Calculated properties

Formula, Symmetry, Method, Remark, Energy of formation [eV per atom]
VTaO4, #36, GGA-PBEsol, -, -2.49
Ni6PbSb, P4/mmm, GGA-PBE, -, 0.01
ZrCoNiSi2, #119, GGA-PBEsol, -, -0.87
MnRu3, Cmmm, RPBE, doubtful: it includes the strain energy of another functional's geometry, 0.37